DFT results

Y3N2 [R-3m] / r2SCAN+rVV10 / shear modulus: 50 GPa / Young's modulus: 128 GPa
Al2CS [I-42d], temperature: 300 / r²SCAN / lattice thermal conductivity along the most conductive direction at room temperature (BTE, r2SCAN): 69.37 W m-1 K-1 / direction-averaged phonon thermal conductivity of the isotopically pure crystal at room temperature from the Boltzmann transport equation with r2SCAN: 65.75 W m-1 K-1 / fractional four-phonon contribution to the inverse lifetime of heat-carrying phonons at room temperature from Boltzmann transport theory at the r2SCAN level: 5.4 % / κ-weighted median phonon MFP (r2SCAN, BTE, 300 K): 129.7 nm / phononic thermal conductivity κph parallel to the crystallographic a axis at room temperature from the BTE at the r2SCAN level: 62.16 W m-1 K-1 / κph(300 K) parallel to b from the Peierls–Boltzmann equation at the r²SCAN level: 62.16 W m-1 K-1